| compound | case | theory | remark | result |
|---|---|---|---|---|
| H_i point defect near the interface of a-Al₂O₃ on a-InGaZn₄O₇ | 1.1 Å inside a-Al₂O₃ from interface 1, coordinated by 1 O (q = +1) or by 1 Ga and 1 Zn (q = -1) | TASK | one site in one model; one charge is only metastable; its depth differs with its charge; the same calculation in HSE06 missed its lab check | transition level above valence band of amorphous InGaZn4O7 (+1/-1) 2.82 eV |
| an O vacancy with added 2 H near the interface of amorphous HfO2 on amorphous InGaZn4O7 | 0.6 Å into the amorphous InGaZn4O7 from interface 1 | HSE06 | one site in one model; the glass itself may hold the carrier; the passivant doesn't stay bonded at the defect; a nearby site is lower; a lower state of another sort isn't counted; this method missed its lab check | transition level above valence band of amorphous InGaZn4O7 (+4/+2) 2.19 eV |